Computed values

VMnIn₂ (F4̄3m) by r2SCAN → net magnetic moment μ 1.84 Bohr magnetons per atom
VClBr₃ (Pmn2₁), at 4 GPa by sX-LDA → computed VBM–CBM gap 1.58 eV
Ga₅AlN₆ (Cmmm), -1% biaxial strain in the (001) plane by r2SCAN → strain energy 2.321 meV/atom, average in-plane stress (tensile positive) -4.138 GPa
SrAlSi (Cmcm) by optB86b-vdW → DOS near E_F (about ±0.2 eV) 0.508 states/eV per atom
Au₂AgZn (P4/mmm) by PBEsol → Debye temperature derived from elastic moduli 174.3 K
Ba3CaO4 (Cmmm) by SOGGA → V/N 18.8 Å^3/atom
epsilon-tricobalt nitride, -2.25% biaxial strain in the (11-20) plane by MS1 → DOS near E_F (about ±0.2 eV) 0.551 states/eV per atom, spin polarization near the Fermi level -11.29 %, largest local spin magnetic moment μ_spin 1.110 μB
ordered CdSe₀.₂₅Te₀.₇₅ (Pm), -1% biaxial strain in the (001) plane by HSE06 → computed smallest direct gap 1.300 eV, strain energy 1.353 meV/atom, average in-plane stress (tensile positive) -0.644 GPa
Y2CuZnAs2O2 (P-4m2), +2.4% biaxial strain in the (110) plane by PBEsol → V/N 16.8 Å^3/atom
ordered Hf₀.₇₅Zr₀.₂₅N (Cmmm) by LDA → computed VBM–CBM gap 0.00 eV
Hf2PtS6 (P-3m1), +1% uniaxial strain along [11-20] by HSE06+D3 → computed smallest direct gap 2.218 eV, strain energy 0.998 meV/atom, stress along the uniaxial loading direction (positive for tension) 1.536 GPa
BaInO₃ (Pm3̄m) by r2SCAN → DOS near E_F (about ±0.4 eV) 0.881 states/eV per atom